Computed values

Within the study of doping limits (r2SCAN+rVV10, against HSE06's band edges), SrBi2O4 (C2/m) is found to have a p-type Fermi-level pinning energy above the valence-band maximum of 1.14 eV.

Within the study of doping limits (r2SCAN+rVV10, against HSE06's band edges), La3AlO6 (Cmc21) is found to have a p-type Fermi-level pinning energy above the valence-band maximum of 0.99 eV.

Within the study of doping limits (r2SCAN, against HSE06's band edges), ordered Cd0.25Zn0.75O (Pmn21) is found to have a p-type Fermi-level pinning energy above the valence-band maximum of 0.15 eV and an n-type Fermi-level pinning position below the conduction band edge of -1.73 eV.

Within the study of doping limits (r2SCAN, against HSE06's band edges), Al2 Te6 Zn3 (C2) is found to have a p-type Fermi-level pinning energy above the valence-band maximum of 0.35 eV and an n-type Fermi-level pinning position below the conduction band edge of 0.78 eV.

BaNd2S4 (I-42d) was studied in the study of doping limits (r2SCAN, against HSE06's band edges), where its p-type Fermi-level pinning energy above the valence-band maximum equals 1.43 eV and its n-type Fermi-level pinning position below the conduction band edge equals 0.12 eV.

Within the study of doping limits (r2SCAN, against HSE06's band edges), O4 Sr2 Zr1 (Pbam) is found to have a p-type Fermi-level pinning energy above the valence-band maximum of 1.05 eV and an n-type Fermi-level pinning position below the conduction band edge of 0.22 eV.

In1 Li3 O8 P2 (C2/m) was studied in the study of doping limits (r2SCAN, against HSE06's band edges), where its p-type Fermi-level pinning energy above the valence-band maximum equals 1.72 eV.

Cd1 In1 Sb1 Te1 (R3m) was studied in the study of doping limits (r2SCAN+rVV10, against HSE06's band edges), where its p-type Fermi-level pinning energy above the valence-band maximum equals 0.08 eV, its n-type Fermi-level pinning position below the conduction band edge equals -0.14 eV and its minimum of the electron and hole doping limits equals -0.14 eV.

Within the study of doping limits (r2SCAN, against HSE06's band edges), zincblende zinc monosulfide (F-43m) is found to have a p-type Fermi-level pinning energy above the valence-band maximum of -0.36 eV and an n-type Fermi-level pinning position below the conduction band edge of 0.11 eV.

Within the study of doping limits (r2SCAN+rVV10, against HSE06's band edges), ZnBe3Te4 (I-42m) is found to have a p-type Fermi-level pinning energy above the valence-band maximum of -0.85 eV and an n-type Fermi-level pinning position below the conduction band edge of 0.831 eV.

S1 Si2 (Cmcm) was studied in the study of doping limits (r2SCAN+rVV10, against HSE06's band edges), where its p-type Fermi-level pinning energy above the valence-band maximum equals -0.69 eV and its n-type Fermi-level pinning position below the conduction band edge equals -1.18 eV.

Within the study of doping limits (r2SCAN, against HSE06's band edges), Al1 As1 Se1 Zn1 (R3m) is found to have a p-type Fermi-level pinning energy above the valence-band maximum of 0.37 eV.

samarium(III) metaphosphate (SmP3O9) (C2221) was studied in the study of doping limits (r2SCAN, against HSE06's band edges), where its p-type Fermi-level pinning energy above the valence-band maximum equals 0.96 eV.

defect chalcopyrite zinc aluminum telluride was studied in the study of doping limits (r2SCAN+rVV10, against HSE06's band edges), where its p-type Fermi-level pinning energy above the valence-band maximum equals 0.50 eV and its n-type Fermi-level pinning position below the conduction band edge equals 0.59 eV.

Within the study of doping limits (r2SCAN, against HSE06's band edges), calcium nitride bromide (Ca2NBr) (R-3m) is found to have a p-type Fermi-level pinning energy above the valence-band maximum of 0.93 eV and an n-type Fermi-level pinning position below the conduction band edge of -0.29 eV.

Na1 O6 Sr1 W1 Y1 (P21) was studied in the study of doping limits (r2SCAN, against HSE06's band edges), where its p-type Fermi-level pinning energy above the valence-band maximum equals 2.45 eV and its n-type Fermi-level pinning position below the conduction band edge equals 0.66 eV.

Within the study of doping limits (r2SCAN+rVV10, against HSE06's band edges), Bi1 Cu1 Te2 (P3m1) is found to have a p-type Fermi-level pinning energy above the valence-band maximum of -0.15 eV and an n-type Fermi-level pinning position below the conduction band edge of 0.85 eV.

Sr3(BO3)As (P63/mmc) was studied in the study of doping limits (r2SCAN, against HSE06's band edges), where its p-type Fermi-level pinning energy above the valence-band maximum equals -0.11 eV.

K1 O4 Pr1 Ti1 (P-421m) was studied in the study of doping limits (r2SCAN, against HSE06's band edges), where its p-type Fermi-level pinning energy above the valence-band maximum equals 1.38 eV.

Mg2 S3 Zn1 (Cmc21) was studied in the study of doping limits (r2SCAN+rVV10, against HSE06's band edges), where its p-type Fermi-level pinning energy above the valence-band maximum equals 0.21 eV and its n-type Fermi-level pinning position below the conduction band edge equals 0.36 eV.

MgZnSe2 (I-42d) was studied in the study of doping limits (r2SCAN, against HSE06's band edges), where its p-type Fermi-level pinning energy above the valence-band maximum equals -0.01 eV, its n-type Fermi-level pinning position below the conduction band edge equals -0.07 eV and its max(n-type doping limit below CBM, p-type doping limit above VBM) equals -0.01 eV.

Within the study of doping limits (r2SCAN, against HSE06's band edges), O4 Sn1 Zr1 (P2/c) is found to have a p-type Fermi-level pinning energy above the valence-band maximum of 1.28 eV and an n-type Fermi-level pinning position below the conduction band edge of 0.49 eV.

Cs1 Cu1 Pd1 S5 (P21/m) was studied in the study of doping limits (r2SCAN+rVV10, against HSE06's band edges), where its p-type Fermi-level pinning energy above the valence-band maximum equals 0.20 eV and its n-type Fermi-level pinning position below the conduction band edge equals 0.78 eV.

Within the study of doping limits (r2SCAN+rVV10, against HSE06's band edges), Be1 Cu2 Si1 Te4 (I-4) is found to have a p-type Fermi-level pinning energy above the valence-band maximum of -0.17 eV, an n-type Fermi-level pinning position below the conduction band edge of 0.80 eV and a minimum of the electron and hole doping limits of -0.17 eV.